Computed values

1. interstitial C at the 52.2° Σ75 asymmetric GB in bcc W with (3 -4 0)/(2 -11 10) planes, site ranked 1 of 135 by stability with a machine-learned interatomic potential (1 = most stable), 0.66 solute atoms/nm²: r²SCAN nearest-neighbor C-W distance (shortest) 2.15 Å, q_Bader(C solute) -1.56 e, V_Vor of solute C 11.6 Å^3